When Ti4Mn3Ir (Pmmm) is calculated with DFT-r2SCAN, the atomic volume is 13.7 Å^3/atom.
We ran r²SCAN+rVV10 on CaHgUBr₆ (No. 163) and found that its U–Br nearest-neighbor distance is 2.79 Å, its Ca–Br nearest-neighbor distance is 2.89 Å and its Hg–Br nearest-neighbor distance is 3.57 Å.
When BaCu(SeO₃)₂ (No. 14) is calculated with DFT-r2SCAN, the effective DOS N_v (T = 300 K) is 3.8e+20 cm⁻³, the separation of the two highest valence bands in the VBM spin channel is 0.00 eV and the energy separation between the spin-up and spin-down valence-band maxima is 0.13 eV.
When TaV₃Ga₂C₂ (No. 156) is calculated with DFT-r2SCAN, the number of electrons in occupied 5d states per Ta atom is 4.0, the Ta 5d-band center vs. E_F (occupied states) is -3.59 eV, the number of electrons in occupied 3d states per V atom is 3.9, the V 3d-band center vs. E_F (occupied states) is -2.64 eV, the number of electrons in occupied 4s states per Ga atom is 1.2 and the Ga 4s-band center vs. E_F (occupied states) is -6.62 eV.
We ran r²SCAN+rVV10 on PbBi2Se2S2 (R-3m) and found that its number of electrons in occupied 4p states per Se atom is 4.4, its barycentre of the filled part of the Se 4p band referenced to the valence band edge E_v is -2.44 eV, its number of electrons in occupied 3p states per S atom is 4.7 and its barycentre of the filled part of the S 3p band referenced to the valence band edge E_v is -2.69 eV.
We ran DFT-r2SCAN on Rb₂Mg(CO₃)₂ (No. 166) and found that its r2SCAN E_g w/o SOC is 5.03 eV.
When La₂Rh₃IrGe₄ (No. 115) is calculated with DFT-r2SCAN, the colour parameter L* is 73, the a* value is 2, the CIE b* is 1 and the C* (CIELAB color) is 2.
We ran r²SCAN+U on CaLaCrSnO₆ (No. 7) and found that its elastic shear modulus is 88.7 GPa, its Young's modulus is 228 GPa, its Poisson coefficient is 0.29, its crystallographic density D_x is 6.06 g cm⁻³, its K is 177 GPa and its universal anisotropy index A^U is 0.04.
We ran r²SCAN+rVV10 on LiInCl₄ (No. 12) and found that its electron effective mass along the b axis is 0.42 m_0, its effective electron mass at 20° to the c direction is 0.51 m_0 and its effective mass of conduction electrons along a direction inclined 20° to the reciprocal lattice vector a* is 0.75 m_0.
We ran r²SCAN+U on BiMnO(PO₄) (No. 14) and found that its second-order elastic constant C44 is 49.0 GPa, its second-order elastic constant C55 is 53.0 GPa, its second-order elastic constant C66 is 27.7 GPa, its second-order elastic constant C15 is -1.3 GPa, its second-order elastic constant C25 is -2.7 GPa and its second-order elastic constant C35 is -11.4 GPa.
When NiPd₁₄Sb (No. 38) is calculated with DFT-r2SCAN, the number of electrons in occupied 3d states per Ni atom is 8.7, the Ni 3d-band center vs. E_F (occupied states) is -2.15 eV, the number of electrons in occupied 4d states per Pd atom is 9.3, the Pd 4d-band center vs. E_F (occupied states) is -2.56 eV, the number of electrons in occupied 5s states per Sb atom is 1.5 and the Sb 5s-band center vs. E_F (occupied states) is -10.45 eV.
When BaCoS₂ (No. 2) is calculated with DFT-r2SCAN, the band gap pressure coefficient is -75.9 meV/GPa, the calculated derivative of the band gap with respect to ln V is 4.04 eV, the calculated dE_g^dir/d ln V is 3.65 eV, the slope of ln(magnetic moment) vs. ln(volume) is 0.49 and the K is 53.2 GPa.